Relaxed structures from a DFT study of atomic H adsorbed on Al-terminated RuAl(100) precovered with 6.5 CH3 per nm²

They can include metastable forms and reference structures, such as a clean host or a free molecule. Learned potentials proposed many of the starting structures, and made any amorphous part.

A slab (Al48C7H22Ru36), relaxed in rev-vdW-DF2 with the first 48 atoms held:
113
Lattice="10.7907 0 0 -4.1503 9.9606 0 0 0 25" pbc="T T F"
Al 0 0 6
Al 4.15 0.83 6
Al 8.3 1.66 6
Al 1.66 2.49 6
Al 5.81 3.32 6
Al -0.83 4.15 6
Al 3.32 4.98 6
Al 7.471 5.81 6
Al 0.83 6.64 6
Al 4.98 7.471 6
Al -1.66 8.3 6
Al 2.49 9.131 6
Ru 2.075 0.415 7.496
Ru 6.225 1.245 7.496
Ru -0.415 2.075 7.496
Ru 3.735 2.905 7.496
Ru 7.886 3.735 7.496
Ru 1.245 4.565 7.496
Ru 5.395 5.395 7.496
Ru -1.245 6.225 7.496
Ru 2.905 7.056 7.496
Ru 7.055 7.886 7.496
Ru 0.415 8.716 7.496
Ru 4.565 9.546 7.496
Al 0 0 8.993
Al 4.15 0.83 8.993
Al 8.3 1.66 8.993
Al 1.66 2.49 8.993
Al 5.81 3.32 8.993
Al -0.83 4.15 8.993
Al 3.32 4.98 8.993
Al 7.471 5.81 8.993
Al 0.83 6.64 8.993
Al 4.98 7.471 8.993
Al -1.66 8.3 8.993
Al 2.49 9.131 8.993
Ru 2.075 0.415 10.489
Ru 6.225 1.245 10.489
Ru -0.415 2.075 10.489
Ru 3.735 2.905 10.489
Ru 7.886 3.735 10.489
Ru 1.245 4.565 10.489
Ru 5.395 5.395 10.489
Ru -1.245 6.225 10.489
Ru 2.905 7.056 10.489
Ru 7.055 7.886 10.489
Ru 0.415 8.716 10.489
Ru 4.565 9.546 10.489
Al 4.151 0.82 11.982
Al 8.316 1.633 12.016
Al 1.643 2.502 11.987
Al 5.792 3.326 11.964
Al -0.824 4.133 11.968
Al 3.34 4.967 11.966
Al 7.486 5.815 11.979
Al 0.827 6.644 11.976
Al 4.961 7.503 12.001
Al -1.689 8.317 11.976
Al 2.52 9.138 11.973
Al 6.641 9.941 12.021
Ru 2.084 0.486 13.545
Ru 6.217 1.259 13.504
Ru -0.392 2.036 13.549
Ru 3.703 2.841 13.522
Ru 7.876 3.734 13.477
Ru 1.254 4.593 13.485
Ru 5.443 5.441 13.504
Ru -1.237 6.229 13.493
Ru 2.883 7.036 13.5
Ru 7.015 7.839 13.542
Ru 0.399 8.705 13.476
Ru 4.61 9.559 13.652
Al 5.778 3.344 14.738
Al -0.825 4.137 14.72
Al 3.355 4.953 14.725
Al -1.685 8.318 14.723
Al 2.44 9.119 14.719
Al 4.176 0.786 15.087
Al 8.274 1.734 15.065
Al 1.638 2.576 15.095
Al 7.53 5.786 15.077
Al 0.809 6.646 15.071
Al 4.927 7.406 15.081
Al -4.049 9.93 15.098
H 4.599 9.55 15.303
C 4.338 0.652 17.077
C 8.133 1.781 17.057
C 1.694 2.994 17.056
C 7.685 5.621 17.065
C 0.698 6.682 17.065
C 4.621 7.27 17.052
C -3.92 9.794 17.086
H 2.211 3.957 17.229
H 4.166 6.293 17.304
H 5.182 0.004 17.368
H 7.383 2.523 17.383
H 8.524 4.963 17.351
H 0.037 7.494 17.416
H 3.919 8.042 17.418
H -3.286 8.936 17.375
H 0.683 0.73 17.53
H 7.822 0.81 17.48
H 4.518 1.636 17.542
H 9.084 2.05 17.545
H 0.682 3.111 17.483
H 6.777 5.198 17.526
H 0.292 5.742 17.473
H 1.68 6.841 17.542
H 3.434 0.231 17.55
H 7.867 6.594 17.551
H 5.895 9.645 17.571
H 2.217 2.239 17.659
H 5.539 7.356 17.65

A slab (Al48C7H22Ru36), relaxed in rev-vdW-DF2 with the first 48 atoms held:
113
Lattice="10.7907 0 0 -4.1503 9.9606 0 0 0 25" pbc="T T F"
Al 0 0 6
Al 4.15 0.83 6
Al 8.3 1.66 6
Al 1.66 2.49 6
Al 5.81 3.32 6
Al -0.83 4.15 6
Al 3.32 4.98 6
Al 7.471 5.81 6
Al 0.83 6.64 6
Al 4.98 7.471 6
Al -1.66 8.3 6
Al 2.49 9.131 6
Ru 2.075 0.415 7.496
Ru 6.225 1.245 7.496
Ru -0.415 2.075 7.496
Ru 3.735 2.905 7.496
Ru 7.886 3.735 7.496
Ru 1.245 4.565 7.496
Ru 5.395 5.395 7.496
Ru -1.245 6.225 7.496
Ru 2.905 7.056 7.496
Ru 7.055 7.886 7.496
Ru 0.415 8.716 7.496
Ru 4.565 9.546 7.496
Al 0 0 8.993
Al 4.15 0.83 8.993
Al 8.3 1.66 8.993
Al 1.66 2.49 8.993
Al 5.81 3.32 8.993
Al -0.83 4.15 8.993
Al 3.32 4.98 8.993
Al 7.471 5.81 8.993
Al 0.83 6.64 8.993
Al 4.98 7.471 8.993
Al -1.66 8.3 8.993
Al 2.49 9.131 8.993
Ru 2.075 0.415 10.489
Ru 6.225 1.245 10.489
Ru -0.415 2.075 10.489
Ru 3.735 2.905 10.489
Ru 7.886 3.735 10.489
Ru 1.245 4.565 10.489
Ru 5.395 5.395 10.489
Ru -1.245 6.225 10.489
Ru 2.905 7.056 10.489
Ru 7.055 7.886 10.489
Ru 0.415 8.716 10.489
Ru 4.565 9.546 10.489
Al 10.758 0.02 11.987
Al 4.178 0.833 11.976
Al 8.321 1.653 12.017
Al 1.67 2.473 11.977
Al 5.829 3.305 12.012
Al -0.853 4.155 11.988
Al 3.309 4.986 11.964
Al 7.465 5.795 11.967
Al 0.852 6.629 11.963
Al 4.982 7.486 11.997
Al -1.675 8.309 11.973
Al 2.479 9.143 12.002
Ru 2.075 0.408 13.49
Ru 3.746 2.909 13.497
Ru 1.223 4.492 13.505
Ru 5.383 5.391 13.49
Ru -1.252 6.256 13.47
Ru 2.943 7.087 13.527
Ru 7.05 7.896 13.497
Ru 0.382 8.694 13.496
Ru 6.28 1.257 13.596
Ru -0.385 2.151 13.556
Ru 7.893 3.701 13.56
Ru 4.51 9.527 13.594
H 7.468 0.404 14.633
Al 10.777 0.028 14.735
Al 4.157 0.827 14.735
Al 3.293 4.986 14.742
Al 7.468 5.802 14.726
Al 0.838 6.584 14.707
Al 1.707 2.444 15.088
Al 5.793 3.348 15.089
Al -0.831 4.275 15.079
Al 5.03 7.443 15.087
Al -1.686 8.309 15.066
Al 8.496 1.839 15.185
Al 2.286 8.932 15.153
C -0.754 4.66 17.048
C 1.887 2.33 17.078
C 5.644 3.443 17.081
C 5.204 7.309 17.075
C -1.781 8.351 17.061
C 2.102 8.909 17.133
C 8.515 1.561 17.151
H -0.163 5.574 17.246
H 9.25 0.788 17.438
H 2.744 1.697 17.369
H 4.814 4.102 17.391
H 6.074 6.69 17.359
H 1.603 7.973 17.444
H -2.539 9.075 17.409
H 7.537 1.231 17.526
H 5.452 2.454 17.532
H 2.049 3.317 17.542
H -1.757 4.848 17.472
H 4.319 6.848 17.546
H -2.056 7.372 17.488
H -0.824 8.644 17.524
H 1.474 9.737 17.505
H 0.992 1.893 17.553
H 6.56 3.834 17.554
H -0.296 3.853 17.636
H 5.347 8.293 17.553
H 8.781 2.478 17.693
H 3.06 8.955 17.668

A slab (Al48C7H22Ru36), relaxed in rev-vdW-DF2 with the first 48 atoms held:
113
Lattice="10.7907 0 0 -4.1503 9.9606 0 0 0 25" pbc="T T F"
Al 0 0 6
Al 4.15 0.83 6
Al 8.3 1.66 6
Al 1.66 2.49 6
Al 5.81 3.32 6
Al -0.83 4.15 6
Al 3.32 4.98 6
Al 7.471 5.81 6
Al 0.83 6.64 6
Al 4.98 7.471 6
Al -1.66 8.3 6
Al 2.49 9.131 6
Ru 2.075 0.415 7.496
Ru 6.225 1.245 7.496
Ru -0.415 2.075 7.496
Ru 3.735 2.905 7.496
Ru 7.886 3.735 7.496
Ru 1.245 4.565 7.496
Ru 5.395 5.395 7.496
Ru -1.245 6.225 7.496
Ru 2.905 7.056 7.496
Ru 7.055 7.886 7.496
Ru 0.415 8.716 7.496
Ru 4.565 9.546 7.496
Al 0 0 8.993
Al 4.15 0.83 8.993
Al 8.3 1.66 8.993
Al 1.66 2.49 8.993
Al 5.81 3.32 8.993
Al -0.83 4.15 8.993
Al 3.32 4.98 8.993
Al 7.471 5.81 8.993
Al 0.83 6.64 8.993
Al 4.98 7.471 8.993
Al -1.66 8.3 8.993
Al 2.49 9.131 8.993
Ru 2.075 0.415 10.489
Ru 6.225 1.245 10.489
Ru -0.415 2.075 10.489
Ru 3.735 2.905 10.489
Ru 7.886 3.735 10.489
Ru 1.245 4.565 10.489
Ru 5.395 5.395 10.489
Ru -1.245 6.225 10.489
Ru 2.905 7.056 10.489
Ru 7.055 7.886 10.489
Ru 0.415 8.716 10.489
Ru 4.565 9.546 10.489
Al 4.125 0.851 12
Al 8.278 1.669 11.962
Al 1.677 2.474 11.974
Al 5.814 3.306 11.969
Al -0.813 4.16 11.979
Al 3.318 4.963 11.992
Al 7.457 5.831 11.987
Al 0.802 6.655 11.98
Al 5.002 7.481 11.969
Al -1.641 8.286 12.003
Al 2.49 9.12 11.983
Al -4.138 9.951 11.999
Ru 6.198 1.183 13.522
Ru -0.44 2.068 13.475
Ru 7.944 3.794 13.504
Ru 1.239 4.574 13.503
Ru 5.389 5.396 13.492
Ru 2.904 7.053 13.482
Ru 0.421 8.771 13.541
Ru 4.565 9.559 13.491
Ru 2.072 0.348 13.563
Ru 3.74 2.923 13.579
Ru -1.308 6.194 13.554
Ru 7.116 7.907 13.557
Al 8.272 1.68 14.739
Al 1.605 2.452 14.715
Al 5.897 3.312 14.711
Al 0.795 6.663 14.727
Al 5.005 7.485 14.723
Al 3.297 5.047 15.05
Al 10.763 0.011 15.089
Al 4.139 0.824 15.096
Al -0.781 4.135 15.089
Al 7.399 5.813 15.099
Al -1.607 8.255 15.123
Al 2.529 9.083 15.075
H 3.718 2.958 15.232
C 3.232 5 17.043
C 10.603 0.104 17.079
C 4.229 1.238 17.055
C -0.65 3.97 17.077
C 7.087 5.588 17.066
C -1.487 8.155 17.114
C 2.717 8.956 17.063
H 4.911 2.092 17.236
H 6.618 4.606 17.271
H 3.613 8.378 17.348
H 9.761 0.745 17.392
H 0.184 3.31 17.37
H 2.53 4.233 17.413
H 2.885 5.966 17.449
H -0.677 7.476 17.436
H 3.246 1.535 17.464
H 9.228 3.547 17.529
H 4.21 4.794 17.506
H 6.391 6.35 17.459
H 1.852 8.463 17.539
H 6.283 9.071 17.529
H 2.819 9.95 17.531
H 0.722 0.51 17.552
H -0.473 4.944 17.565
H -2.418 7.777 17.557
H -1.29 9.134 17.569
H 4.599 0.408 17.672
H 8.002 5.633 17.673

A slab (Al48C7H22Ru36), relaxed in rev-vdW-DF2 with the first 48 atoms held:
113
Lattice="10.7907 0 0 -4.1503 9.9606 0 0 0 25" pbc="T T F"
Al 0 0 6
Al 4.15 0.83 6
Al 8.3 1.66 6
Al 1.66 2.49 6
Al 5.81 3.32 6
Al -0.83 4.15 6
Al 3.32 4.98 6
Al 7.471 5.81 6
Al 0.83 6.64 6
Al 4.98 7.471 6
Al -1.66 8.3 6
Al 2.49 9.131 6
Ru 2.075 0.415 7.496
Ru 6.225 1.245 7.496
Ru -0.415 2.075 7.496
Ru 3.735 2.905 7.496
Ru 7.886 3.735 7.496
Ru 1.245 4.565 7.496
Ru 5.395 5.395 7.496
Ru -1.245 6.225 7.496
Ru 2.905 7.056 7.496
Ru 7.055 7.886 7.496
Ru 0.415 8.716 7.496
Ru 4.565 9.546 7.496
Al 0 0 8.993
Al 4.15 0.83 8.993
Al 8.3 1.66 8.993
Al 1.66 2.49 8.993
Al 5.81 3.32 8.993
Al -0.83 4.15 8.993
Al 3.32 4.98 8.993
Al 7.471 5.81 8.993
Al 0.83 6.64 8.993
Al 4.98 7.471 8.993
Al -1.66 8.3 8.993
Al 2.49 9.131 8.993
Ru 2.075 0.415 10.489
Ru 6.225 1.245 10.489
Ru -0.415 2.075 10.489
Ru 3.735 2.905 10.489
Ru 7.886 3.735 10.489
Ru 1.245 4.565 10.489
Ru 5.395 5.395 10.489
Ru -1.245 6.225 10.489
Ru 2.905 7.056 10.489
Ru 7.055 7.886 10.489
Ru 0.415 8.716 10.489
Ru 4.565 9.546 10.489
Al 4.148 0.833 11.977
Al 8.283 1.673 11.988
Al 1.636 2.507 11.978
Al 5.829 3.342 11.978
Al -0.809 4.136 12.001
Al 3.329 4.964 11.986
Al 7.477 5.805 12.008
Al 0.813 6.65 11.987
Al 4.961 7.482 11.987
Al -1.674 8.275 11.977
Al 2.509 9.119 11.97
Al -4.132 9.958 11.985
Ru 2.085 0.418 13.487
Ru 6.209 1.24 13.49
Ru -0.477 2.037 13.536
Ru 3.738 2.894 13.487
Ru 7.947 3.748 13.549
Ru 1.254 4.638 13.54
Ru 5.388 5.451 13.524
Ru -1.232 6.165 13.549
Ru 2.891 6.986 13.507
Ru 7.001 7.869 13.519
Ru 0.413 8.734 13.483
Ru 4.625 9.585 13.507
Al 1.629 2.511 14.717
Al 5.831 3.352 14.724
Al -1.682 8.271 14.72
Al 2.53 9.103 14.71
Al 4.912 7.515 15.037
Al 4.139 0.833 15.062
Al 8.232 1.641 15.09
Al -0.768 4.107 15.11
Al 3.356 4.927 15.091
Al 7.462 5.817 15.099
Al 0.823 6.719 15.09
Al -4.086 9.944 15.089
H 4.745 7.631 16.633
C 0.898 7.122 17.048
C 4.063 0.856 17.053
C 7.95 1.444 17.058
C -0.574 3.959 17.091
C 3.486 4.7 17.071
C 7.416 5.87 17.09
C -3.825 9.874 17.067
H 1.467 8.053 17.229
H 7.481 0.468 17.287
H 4.337 4.048 17.339
H -2.992 9.197 17.329
H 3.332 1.597 17.417
H 0.131 3.151 17.356
H 6.654 6.583 17.442
H 0.574 0.9 17.492
H 5.035 1.113 17.508
H 7.277 2.223 17.459
H 2.581 4.232 17.494
H -0.189 4.885 17.538
H 7.168 4.885 17.522
H -2.404 6.169 17.518
H -0.106 7.282 17.481
H -0.387 9.84 17.467
H 8.884 1.489 17.635
H -1.526 3.726 17.585
H 3.643 5.661 17.583
H 1.39 6.334 17.636
H 6.073 9.496 17.588

A slab (Al48C7H21Ru36), relaxed in rev-vdW-DF2 with the first 48 atoms held:
112
Lattice="10.7907 0 0 -4.1503 9.9606 0 0 0 25" pbc="T T F"
Al 0 0 6
Al 4.15 0.83 6
Al 8.3 1.66 6
Al 1.66 2.49 6
Al 5.81 3.32 6
Al -0.83 4.15 6
Al 3.32 4.98 6
Al 7.471 5.81 6
Al 0.83 6.64 6
Al 4.98 7.471 6
Al -1.66 8.3 6
Al 2.49 9.131 6
Ru 2.075 0.415 7.496
Ru 6.225 1.245 7.496
Ru -0.415 2.075 7.496
Ru 3.735 2.905 7.496
Ru 7.886 3.735 7.496
Ru 1.245 4.565 7.496
Ru 5.395 5.395 7.496
Ru -1.245 6.225 7.496
Ru 2.905 7.056 7.496
Ru 7.055 7.886 7.496
Ru 0.415 8.716 7.496
Ru 4.565 9.546 7.496
Al 0 0 8.993
Al 4.15 0.83 8.993
Al 8.3 1.66 8.993
Al 1.66 2.49 8.993
Al 5.81 3.32 8.993
Al -0.83 4.15 8.993
Al 3.32 4.98 8.993
Al 7.471 5.81 8.993
Al 0.83 6.64 8.993
Al 4.98 7.471 8.993
Al -1.66 8.3 8.993
Al 2.49 9.131 8.993
Ru 2.075 0.415 10.489
Ru 6.225 1.245 10.489
Ru -0.415 2.075 10.489
Ru 3.735 2.905 10.489
Ru 7.886 3.735 10.489
Ru 1.245 4.565 10.489
Ru 5.395 5.395 10.489
Ru -1.245 6.225 10.489
Ru 2.905 7.056 10.489
Ru 7.055 7.886 10.489
Ru 0.415 8.716 10.489
Ru 4.565 9.546 10.489
Al 4.148 0.817 11.989
Al 8.309 1.654 12.002
Al 1.64 2.496 11.992
Al 5.794 3.33 11.969
Al -0.829 4.13 11.971
Al 3.341 4.967 11.968
Al 7.482 5.816 11.987
Al 0.823 6.646 11.981
Al 4.965 7.486 11.992
Al -1.684 8.318 11.985
Al 2.51 9.137 11.973
Al -4.128 9.947 12.004
Ru 6.224 1.256 13.497
Ru 3.702 2.844 13.523
Ru 7.874 3.731 13.493
Ru 1.251 4.588 13.485
Ru 5.44 5.449 13.522
Ru -1.24 6.228 13.498
Ru 2.887 7.041 13.492
Ru 6.996 7.854 13.549
Ru 0.416 8.709 13.497
Ru 2.079 0.482 13.556
Ru -0.411 2.012 13.557
Ru 4.625 9.567 13.554
Al 5.78 3.34 14.743
Al -0.826 4.126 14.724
Al 3.351 4.96 14.727
Al -1.689 8.32 14.726
Al 2.516 9.136 14.726
Al 4.183 0.785 15.086
Al 8.278 1.674 15.085
Al 1.631 2.566 15.094
Al 7.524 5.795 15.084
Al 0.813 6.648 15.066
Al 4.907 7.472 15.093
Al -4.093 9.921 15.121
C 4.362 0.666 17.074
C 8.132 1.771 17.076
C 1.691 2.98 17.055
C 7.691 5.644 17.071
C 0.714 6.692 17.06
C 4.609 7.289 17.065
C -3.943 9.793 17.108
H 2.232 3.929 17.231
H 4.109 6.329 17.293
H 5.216 0.028 17.362
H 7.336 2.47 17.388
H 8.541 4.997 17.352
H -0.014 7.446 17.405
H -3.286 8.952 17.395
H 3.466 0.231 17.549
H 7.891 0.791 17.522
H 4.53 1.652 17.54
H 9.067 2.113 17.549
H 0.682 3.118 17.484
H 6.79 5.207 17.534
H 0.396 5.724 17.482
H 1.681 6.943 17.527
H 3.952 8.086 17.457
H 0.634 0.743 17.55
H 7.861 6.62 17.557
H 5.876 9.619 17.591
H 2.197 2.209 17.653
H 5.538 7.316 17.652
